compound, system, theory, remark, result
"Si(100)-(2×1), with one H on each dimer atom", "etch step (*O)(*Si)(*SiH)SiH + HCl(g) → (*Si)(*SiH)SiHCl + *OH (HCl breaking the Si-O back bond; O inserted in one of its back bonds), 1.18 nm² cell", HSE06-D3(BJ)//r2SCAN+rVV10 with a ωB97M-V cluster correction, r2SCAN+rVV10 missed its lab check on barriers, activation barrier (from the adsorbed state) 1.06 eV; transition-state energy (relative to the separated reactants) 0.76 eV; reverse barrier 0.24 eV; overall barrier (largest rise from any state to a later one) 1.06 eV
SiO2(101) surface (α-cristobalite) bearing 4.9 OH/nm² as single silanols, "reaction O-SiCl3* + NH3 → O-SiCl2(NH2)* + HCl (co-reactant's ligand exchange; following O-H* + SiCl4 → O-SiCl3* + HCl; the grafted Si is bonded to one O of the surface), lateral cell area of 1.63 nm²", ωB97M-V//r2SCAN+rVV10 with a CCSD(T) cluster correction, r2SCAN+rVV10 missed its lab check on barriers, "activation barrier (from the adsorbed state) 0.55 eV; transition-state energy (relative to the separated reactants) -0.10 eV; reverse barrier (from the adsorbed state) 0.51 eV; overall barrier (largest rise from any state to a later one, desorption included) 0.69 eV"